## O in place of one Cu atom 5.4 Å below the Cu(100) surface, O relaxes off the site
rev-vdW-DF2 results
vertical position of O above the clean surface's outermost atoms: -4.42 Å
Δr(O) relative to the lattice site: 0.94 Å
nearest O–Cu separation: 2.04 Å
partial charge on O from Bader analysis: -0.97 e
largest shift in a host atom's position: 0.09 Å

## activated complex for oxygen diffusion into the (110) face of NiAl terminated by aluminum and nickel, the most weakly bound atom of an adsorbed layer of 10.0 O atoms/nm² (7 per cell), with the others left on the surface, between its most stable site up to 2.15 Å deep and that 2.15 to 4.3 Å deep
rev-vdW-DF2 results
vertical position of O above the clean surface's outermost atoms: -1.88 Å
nearest O–Al separation: 1.92 Å
nearest O–Ni separation: 1.94 Å
distance between O and its nearest O neighbour in the adsorbed layer: 3.21 Å
partial charge on O from Bader analysis: -1.59 e

## O_Al in γ-TiAl(110) (Al termination, depth 5.5 Å), Miller indices refer to the four-atom cell, O relaxes away from the lattice site
rev-vdW-DF2 results
vertical position of O above the clean surface's outermost atoms: -5.52 Å
Δr(O) relative to the lattice site: 2.21 Å
nearest O–Al separation: 1.95 Å
nearest O–Ti separation: 2.04 Å
partial charge on O from Bader analysis: -1.53 e
largest shift in a host atom's position: 0.10 Å

## subsurface interstitial O under the Al/Co-terminated CoAl(110) surface, the most weakly bound atom of an adsorbed layer of 10.3 O atoms/nm² (7 per cell), with the others left on the surface, most stable site up to 2.15 Å deep
rev-vdW-DF2 results
remark: metastable, as a structure with another adatom moved lies lower
vertical position of O above the clean surface's outermost atoms: -0.29 Å
nearest O–Co separation: 1.80 Å
nearest O–Al separation: 1.87 Å
distance between O and its nearest O neighbour in the adsorbed layer: 2.41 Å
partial charge on O from Bader analysis: -1.40 e

## O/Rh(111), oxygen overlayer of 5.3 atoms/nm² (3 per cell), most loosely bound atom at its most stable binding site, others left adsorbed
rev-vdW-DF2 results
vertical position of O above the clean surface's outermost atoms: 1.32 Å
nearest O–Rh separation: 2.00 Å
distance between O and its nearest O neighbour in the adsorbed layer: 4.66 Å
partial charge on O from Bader analysis: -0.70 e

## transition state of oxygen in-diffusion at the silicon-terminated TaSi$_2$(10$\bar{1}$2) surface, the most weakly bound atom of an adsorbed layer of 4.9 O atoms/nm² (5 per cell), with the others left on the surface, between its most stable site up to 2.15 Å deep and that 2.15 to 4.3 Å deep
rev-vdW-DF2 results
vertical position of O above the clean surface's outermost atoms: -2.35 Å
nearest O–Si separation: 1.68 Å
nearest O–Ta separation: 1.97 Å
distance between O and its nearest O neighbour in the adsorbed layer: 3.80 Å
partial charge on O from Bader analysis: -1.44 e

## subsurface interstitial O under the Al-terminated Al3Ti(110) surface, 1.4 O atoms/nm², most stable site 2.15 to 5 Å deep
rev-vdW-DF2 results
vertical position of O above the clean surface's outermost atoms: -3.75 Å
nearest O–Ti separation: 1.93 Å
nearest O–Al separation: 1.93 Å
partial charge on O from Bader analysis: -1.80 e

## interstitial O in the subsurface of Si-terminated CoSi$_2$(111), oxygen overlayer of 4.0 atoms/nm² (2 per cell), most loosely bound atom at its most stable interstitial site 2.58–5.16 Å deep, others left adsorbed
rev-vdW-DF2 results
remark: a whole plane shifted sideways, so it may depend on the slab's size
vertical position of O above the clean surface's outermost atoms: -3.61 Å
nearest O–Si separation: 1.70 Å
nearest O–Co separation: 1.88 Å
distance between O and its nearest O neighbour in the adsorbed layer: 5.92 Å
partial charge on O from Bader analysis: -1.55 e